Computed values

| compound | symmetry | case | theory | remark | computed band gap [eV] |
|---|---|---|---|---|---|
| Ta2Nb2VC5 | No. 160 | (0001) plane strained biaxially by +1.5%, remaining dimensions unchanged | r2SCAN meta-GGA | - | 0.0 |
| C18H12P4 | No. 2 | at 2 gigapascals | r2SCAN0 | - | 1.6 |
| Hg8SeTe7 | No. 42 | - | DFT (PBEsol) | - | 0.0 |
| VN2S6 | R3 | - | HSE06+D3(BJ) | - | 0.0 |
| Pb2MnTe4 | No. 166 | - | rev-vdW-DF2 | - | 0.0 |
| Rh5CoAl6 | No. 65 | - | HSE06 hybrid DFT | - | 0.0 |
| Ru6CoNi3 | No. 99 | with the lattice vectors of Fe6CoNi3 | SOGGA | - | 0.0 |
| MoS3 | No. 113 | - | WC | - | 0.0 |
| BeMn3Te4 | No. 115 | - | B1WC | - | 2.4 |
| HfMnIrSn | No. 216 | - | HSE06 hybrid DFT | - | 1.3 |
| Zr2HfS2Se4 | No. 156 | +0.75% equibiaxial strain in (0001) | r2SCAN+rVV10 | doubtful: two programs disagree under rev-vdW-DF2 | 0.7 |
| NaTe | Pbam | - | MS2 | - | 0.5 |